- trigonal Al₆As₅N [P31m]: PET-OMAD-S (machine-learned potential) isotropic aggregate VP 5.967 km/s, aggregate shear-wave velocity VS 3.309 km/s, Debye temperature ΘD from the average sound velocity 403.4 K
- rhombohedral ordered In₀.₄Ga₀.₂Al₀.₄As [R3m]: PBEsol E_form -0.29 eV/atom
- orthorhombic CsAuMgTe₂ [Cmme], +1.5% (010) biaxial strain: r2SCAN theoretical electronic band gap 2.44 eV
- cubic Ba₂PSbO₆ [Fm3̄m]: PBEsol ρ 6.680 g cm⁻³, ⟨dNN⟩ 2.026 angstrom, a 8.044 angstrom, average distance from the P site to its 6 nearest neighbors 1.755 angstrom
- monoclinic ordered Ge₀.₁₂₅Si₀.₈₇₅ [Cm], -1.6% (001) biaxial strain: evGW0@r2SCAN theoretical Eg (direct) 1.557 eV
- trigonal Cs₂LiIrCl₆ [P3̄m1]: HSE06 theoretical electronic band gap 3.62 eV
- orthorhombic sodium metaborate [Cmc2₁], -3% [010] uniaxial strain: vdW-DF3-opt2 energy relative to the unstrained structure 1.793 meV per atom, σ (uniaxial, tension positive) -1.455 GPa
- Ba2Sr2O3 [Cmm2]: LDA E_form -2.42 eV/atom
- tetragonal ordered Ca₄Sn₀.₅Ge₀.₅P [I4/mmm]: PBEsol N(E) within ~0.4 eV of EF 0.395 states/eV per atom
- tetragonal WSi [P4/nmm], +1% [100] uniaxial strain: PET-OMAD-S (machine-learned potential) (remark: without LO-TO splitting) top zone-centre optical mode 372 cm^-1
- rhombohedral GaAl₃BAs₅ [R3m]: r2SCAN E_form -0.36 eV/atom
- SrCd5Se6 [C2/m]: r2SCAN (remark: doubtful) ε∞ (isotropic average) 8.705, orientationally averaged refractive index in the long-wavelength limit 2.950